According to r²SCAN, RbIn<sub>11</sub>(PF<sub>6</sub>)<sub>12</sub> in P-3m1, #164 has a V/N of 15.0 Å^3/atom.